First-principles data

[PET-MAD-S 1.6 (machine-learned potential)] InZnHf2 (P4/mmm): polycrystalline shear modulus in the Voigt-Reuss-Hill approximation = 46.91 GPa, modulus of elasticity (Hill average) = 121.4 GPa, elastic constant C11 = 157.9 GPa, elastic constant C12 = 61.44 GPa, elastic constant C13 = 78.98 GPa, elastic constant C33 = 130.6 GPa
[PET-OMat-S (machine-learned potential)] Ag4CaBi2 (R-3m): polycrystalline shear modulus in the Voigt-Reuss-Hill approximation = 9.26 GPa, modulus of elasticity (Hill average) = 26.22 GPa, elastic constant C11 = 93.70 GPa, elastic constant C12 = 46.58 GPa, elastic constant C13 = 31.32 GPa, elastic constant C33 = 68.37 GPa